Calculated properties

tungsten iron carbide (W$_2$Fe$_{21}$C$_6$) in Fm$\bar{3}$m, no. 225; r²SCAN; maximum on-site magnetic moment 2.91 μ_B; saturation magnetization 1.73 T; magnitude of the spin polarisation of the Fermi-level density of states 70 %; energy of the lowest non-ferromagnetic order relative to the ferromagnetic state 39 meV per magnetic atom
ZnInAsTe in R3m, no. 160; Boltzmann equation in r2SCAN+rVV10; off-diagonal fraction κ$_{OD}$/κ$_L$ at room temperature (BTE, r2SCAN) 0.59 %; ratio of maximum to minimum directional lattice thermal conductivity at room temperature from the Boltzmann transport equation with the r2SCAN functional 1.24; r2SCAN BTE phonon thermal conductivity κ$_{ph}$ in the direction of poorest heat conduction at room temperature 10.56 W m⁻¹ K⁻¹; mean fractional phonon linewidth at room temperature from r²SCAN Boltzmann transport calculations 1.57 %; Tr(κ$_L$)/3 at room temperature from DFT (r2SCAN) and the Boltzmann transport equation 12.28 W m⁻¹ K⁻¹
melilite-type Ba$_2$ZnGe$_2$O$_7$; strained cells' levels (r2SCAN, without spin-orbit coupling); CBM deformation potential E$_{def}$ 3.0 eV
intermetallic LaCuAl$_6$ (111) in P4/mmm, no. 123; r²SCAN; γ$_{surf}$ 1.0 J/m^2
LaMn6Ge6 in Cmmm, (100) surface; r²SCAN; γ$_{surf}$ 1.1 J/m^2
K$_8$As$_2$Te in R$\bar{3}$m, no. 166, temperature: 600, bands: hse06, carriers: electrons, doping: 19; perturbation theory (r2SCAN); ε$_∞$ used in AMSET 4.9
wurtzite-derived zinc silicon nitride; r2SCAN with the gap of HSE06, with independent particles; maximum refractive index over all polarization directions at a wavelength of 633 nm 2.15
Au4SiO4 in P42/n, temperature: 300, mass of: Au, mass: 107.9; Boltzmann equation in r2SCAN, with Au's mass set to 107.9; orientation-averaged phonon thermal conductivity at room temperature from the Boltzmann transport equation using r²SCAN and a modified mass for one element 4.03 W m⁻¹ K⁻¹; lattice thermal conductivity along the most conductive direction at room temperature (BTE, r2SCAN, atomic mass of one element changed) 4.33 W m⁻¹ K⁻¹; lowest directional κ$_L$ at room temperature (r2SCAN, phonon BTE, mass of one element altered) 3.43 W m⁻¹ K⁻¹; lattice thermal conductivity anisotropy κ$_{max}$/κ$_{min}$ at room temperature with one element's mass changed (BTE, r2SCAN) 1.26; isotopically pure average lattice thermal conductivity at room temperature (r2SCAN, BTE, one element's mass changed) 4.04 W m⁻¹ K⁻¹; average frequency-normalised phonon broadening at room temperature from Boltzmann transport in r2SCAN with a modified mass for one element 1.40 %
Mn$_5$GeSi$_2$ in Amm2, no. 38; r²SCAN; volume per atom 13 Å^3/atom
silver gallium telluride (AgGaTe$_2$) in I$\bar{4}$2d, no. 122; ensemble Monte Carlo (on r2SCAN's valleys corrected by HSE06); (v$_{peak}$ − v$_d$(2E_peak))/v$_{peak}$ for electrons 35 %; peak drift velocity v$_p$ of electrons 1.53 10⁷ cm/s; electric field to reach 90% of the maximum electron drift velocity 4.8 kV/cm; MC-simulated electron mobility μ$_n$ along the applied field 3400 cm² V⁻¹ s⁻¹; electron peak-velocity field 6.5 kV/cm; average electron energy at 20 kV/cm 0.465 eV
CuPt-ordered GaAlAs$_2$ in R3m, no. 160; HSEsol, of the electrons alone, at long wavelengths; optical anisotropy Δn 0.013; refractive index n 3.074
TbCuOS in P4/nmm, no. 129; HSE06 (remark: 4f levels left out); calculated bandgap 2.7 eV